Calculated properties

| Compound | Symmetry | System | Functional | Remark | Result |
|---|---|---|---|---|---|
| Y2NiF8 (yttrium nickel fluoride) | C2/m, monoclinic | (110) surface plane, 16.5 Å slab | LDA | - | electron affinity 4.85 eV |
| Au2GaSn2 | Cmc21 | (110) surface, 8.1 Å film | vdW-DF-cx | doubtful: it includes the strain energy of another functional's geometry | surface energy 0.66 J/m² |